Task: estimate the HSE06+D3 result for C2HgN2Se2 in P2_1/c.
Answer: computed bandgap 3.33 eV

Task: estimate the HSE12 result for ordered Hf0.5Zr1.5CN in Pmmm (in the HfTi3C2N2 lattice).
Answer: computed bandgap 0.00 eV

Q: What does DD-PBE0 give for BaLu2O4 in Cmcm?
A: The computed bandgap is 5.10 eV.

Task: estimate the hybrid DFT (HSE06) result for CuAl2-type Ta2Ni in I4/mcm (under biaxial strain of +1% in the (100) plane).
Answer: computed bandgap 0.00 eV
Experimentally, unstrained Ta2Ni (C16, I4/mcm) has a band gap of 0 eV (a metal, no gap).

Task: estimate the AM05 result for InGaBi2 in P3m1 (on the lattice of InGaSb2).
Answer: computed bandgap 0.00 eV

Task: estimate the DFT (r2SCAN) result for RbCu4S3 in P4/mmm (in the KCu4S3 lattice).
Answer: computed bandgap 0.00 eV

Q: What does r2SCAN+D3(BJ)-ATM give for TaAg2Cu3 in P4mm (at 16 GPa)?
A: The computed bandgap is 0.00 eV.

Task: estimate the hybrid DFT (HSE06) result for Hf2NiSn3 in R-3m.
Answer: computed bandgap 0.00 eV